Simulation summary

formula  system  functional  remark  smallest interatomic distance between non-bonded adsorbate F and surface Zn atoms [Å]  maximum adsorption-induced S–F bond length change [Å]
SF6 adsorbed on fluorinated wurtzite ZnO(10-10), with 11.9 F per nm²  coverage 0.75 per nm², intact  r²SCAN+rVV10  the surface is metastable, as it has a lower form  2.92  0.011